Simulation summary

At the HSE06-D3(BJ)//r2SCAN+rVV10 level, the reaction C2H2(g) → C2H2* (addition to dangling bonds; one C atom bonds to the bare site) at a bare C atom on otherwise H-terminated diamond(110) (one C neighbour carrying H, 1.07 nm² slab cell) (remark: r2SCAN+rVV10 missed its lab check on barriers) shows a barrier height ΔE‡ referenced to the adsorbed reactant state of 0.56 eV, a transition-state energy relative to the separated reactants of 0.32 eV, an activation barrier for the reverse reaction of 0.88 eV and an overall energy barrier (largest rise from any state to a subsequent one) of 0.56 eV.

At the r2SCAN+rVV10 level, the band of the symmetric N-H stretch of weakly hydrogen-bonded NH2 bonded to Si (one mode per cell) at the reacting site after the step N-H* + Hf(NEtMe)4 → N-Hf(NEtMe)3* + HNEtMe on β-Si3N4(0001) with 6.0 NH2/nm² and 6.0 NH/nm² (A_cell = 1.5 nm²) (remark: such values missed their lab check in r2SCAN+rVV10; the product may have lower forms; rough for a hydrogen-bonded group) shows an anharmonic frequency (Morse estimate) of 3342 cm-1.